compound, space group, functional, computed bandgap [eV]
Hg₄MgS₅, "I-4m2, No. 119", DFT-HSE06, 1.0
EuNa₃I₆, "C2, No. 5", DFT-HSE06, 0.8